Computed values

HSE06 hybrid DFT run on FeNi₃Al₄ (P4/mmm), (100)-plane biaxial strain: +1.2% finished: electronic density of states near the Fermi level (within about 0.2 eV) = 0.252 states/eV per atom, energy relative to the unstrained structure = 3.050 meV/atom, mean in-plane stress σ∥ (positive = tensile) = 3.289 GPa
r²SCAN+rVV10 run on B2 NiMn (Pm-3m) finished: electronic density of states near the Fermi level (within about 0.2 eV) = 0.532 states/eV per atom, avg. Fermi velocity vF = 4.686 10⁵ m/s, degree of spin polarisation around EF = -42.29 %, maximum site-projected spin moment = 3.817 μ_B
vdW-DF-cx run on As5P3 (P3m1), +3% uniaxial strain along [11-20] finished: electronic density of states near the Fermi level (within about 0.2 eV) = 0.167 states/eV per atom, energy relative to the unstrained structure = 6.344 meV/atom, longitudinal stress in uniaxial tension (+) or compression (−) = 2.863 GPa
DFT (PBEsol) run on TiPt2In (Fm-3m), on the lattice of TiNi2In finished: electronic density of states near the Fermi level (within about 0.2 eV) = 0.738 states/eV per atom, avg. Fermi velocity vF = 3.868 10⁵ m/s
DFT (PBEsol) run on PdNiSi (P4₂/mmc) finished: electronic density of states near the Fermi level (within about 0.2 eV) = 0.420 states/eV per atom, Hill-averaged shear modulus GH = 56.75 GPa, VRH Young's modulus = 154.3 GPa, second-order elastic constant C11 = 241.0 GPa, second-order elastic constant C12 = 162.8 GPa, second-order elastic constant C13 = 149.8 GPa
r2SCAN meta-GGA run on BaSrNiGa (R3m), at 2 GPa finished: electronic density of states near the Fermi level (within about 0.2 eV) = 1.087 states/eV per atom, avg. Fermi velocity vF = 2.661 10⁵ m/s
HSE06 hybrid DFT run on Sn₂C (Fm3̄m) finished: electronic density of states near the Fermi level (within about 0.2 eV) = 0.195 states/eV per atom, avg. Fermi velocity vF = 9.550 10⁵ m/s
DFT (PBEsol) run on Cr₅Te (Cmmm), at 8 GPa finished: electronic density of states near the Fermi level (within about 0.2 eV) = 0.808 states/eV per atom